Calculated properties

formula; symmetry; method; remark; energy difference ΔE with respect to the Aem2 phase [meV per atom]
Cd2GeSe4; I-4; LAK; doubtful: it includes the strain energy of another functional's geometry; -71.88